Calculated properties

1. Mg4Cd2TeSe5 (P1), +2% uniaxial strain along [001], other dimensions held: DFT (PBEsol) mean distance to the nearest neighbour 2.611 Å, shortest distance from Mg to its first shell of neighbours 2.574 Å, longest distance from Mg to its first shell of neighbours 2.780 Å
2. rock-salt calcia, applied [110]–[001] shear of +1.8%: DFT (r2SCAN) mean distance to the nearest neighbour 2.397 Å, shortest distance from O to its first shell of neighbours 2.397 Å, longest distance from O to its first shell of neighbours 2.398 Å
3. TiSn$_{2}$S$_{6}$ (C2/m), cell parameters taken from Sn$_{2}$TiSe$_{6}$: rVV10 mean distance to the nearest neighbour 2.587 Å, mean distance from the S site to its 3 nearest neighbours 2.629 Å
4. Zn$_{3}$CdO$_{4}$ (Amm2), cell parameters taken from MgZn$_{3}$O$_{4}$: DFT (r2SCAN) mean distance to the nearest neighbour 1.930 Å, mean distance from the Cd site to its 4 nearest neighbours 2.125 Å
5. AuCoSe2 (P63/mmc), on the lattice of AuCoS2: DFT (r2SCAN) mean distance to the nearest neighbour 2.266 Å, mean distance from the Se site to its 4 nearest neighbours 2.266 Å
6. MgScCu (P-62m), on the lattice of MgScRh: DFT (r2SCAN) mean distance to the nearest neighbour 2.707 Å, mean distance from the Cu site to its 9 nearest neighbours 2.768 Å
7. Mo2Co3Ag (P-6m2), on the lattice of Mo2Co3Ni: DFT (r2SCAN) mean distance to the nearest neighbour 2.544 Å, mean distance from the Ag site to its 12 nearest neighbours 2.642 Å
8. GaLaAlCa (F-43m), cell parameters taken from CaMgLaGa: DFT (r2SCAN) mean distance to the nearest neighbour 3.306 Å, mean distance from the Al site to its 8 nearest neighbours 3.306 Å
9. SnCd$_{2}$Cs$_{4}$Si (Amm2), cell parameters taken from Cs$_{4}$Zn$_{2}$SnSi: hybrid DFT (HSE06) mean distance to the nearest neighbour 3.202 Å, mean distance from the Cd site to its 2 nearest neighbours 2.641 Å
10. Ba3Ca (Fm-3m), on the lattice of Ba3Sr: DFT (r2SCAN) mean distance to the nearest neighbour 4.334 Å, mean distance from the Ca site to its 8 nearest neighbours 4.334 Å
11. Sr$_{2}$OPo (P4/nmm), applied [001]–[110] shear of +3%: DFT (r2SCAN) mean distance to the nearest neighbour 2.669 Å, shortest distance from Po to its first shell of neighbours 3.420 Å, longest distance from Po to its first shell of neighbours 4.105 Å
12. Zn$_{2}$Cd$_{6}$SSe$_{7}$ (P3m1), +4.5% biaxial strain parallel to (0001), zero out-of-plane strain: hybrid DFT (HSE06) mean distance to the nearest neighbour 2.635 Å, shortest distance from Cd to its first shell of neighbours 2.589 Å, longest distance from Cd to its first shell of neighbours 2.716 Å
13. AgAuLiLa (R3m), cell parameters taken from LaPdAuAg: DFT (r2SCAN) mean distance to the nearest neighbour 2.795 Å, mean distance from the Li site to its 10 nearest neighbours 2.966 Å
14. GaIn$_{3}$Te$_{2}$SeS (Cm), applied [001]–[010] shear of +6.75%: r2SCAN+D3(BJ) mean distance to the nearest neighbour 2.587 Å, shortest distance from Te to its first shell of neighbours 2.664 Å, longest distance from Te to its first shell of neighbours 2.838 Å
15. Au$_{2}$InSb (R-3m), +2.4% strain along the [1-100] axis, no transverse cell relaxation: DFT (r2SCAN) mean distance to the nearest neighbour 2.859 Å, shortest distance from Sb to its first shell of neighbours 2.862 Å, longest distance from Sb to its first shell of neighbours 2.891 Å
16. Ti2RuSi2 (Immm), +1.6% biaxial strain in the (001) plane, other dimensions held: DFT (r2SCAN) mean distance to the nearest neighbour 2.484 Å, shortest distance from Ru to its first shell of neighbours 2.378 Å, longest distance from Ru to its first shell of neighbours 2.378 Å